Calculated properties

At the harmonic transition-state theory on r2SCAN+rVV10//rev-vdW-DF2 level, the surface reaction CCHC(C)O_ads → CCC(C)O_ads + H_ads on single-crystal Mo(321) (remark: the same calculation in rev-vdW-DF2 missed its lab check on barriers) shows a log10 of the forward rate constant in s⁻¹ (200 °C) of 4.8, a log10 of the forward rate constant in s⁻¹ (300 °C) of 6.3, a log10 of the forward rate constant in s⁻¹ (400 °C) of 7.4 and a log10 of the backward rate constant in s⁻¹ (300 °C, per site at unit coverages) of 4.4.

At the harmonic transition-state theory on optB88-vdW//rev-vdW-DF2 level, c-[CCCH2CHCCHCHCH2]* + O* → c-[CCCH2CHCCCHCH2]* + OH* on Rh(211) (remark: the same calculation in rev-vdW-DF2 missed its lab check on barriers) shows a log10 of the forward rate constant in s⁻¹ (200 °C, per site at unit coverages) of 0.4, a log10 of the forward rate constant in s⁻¹ (300 °C, per site at unit coverages) of 2.6, a log10 of the forward rate constant in s⁻¹ (400 °C, per site at unit coverages) of 4.2 and a log10 of the backward rate constant in s⁻¹ (300 °C, per site at unit coverages) of -1.1.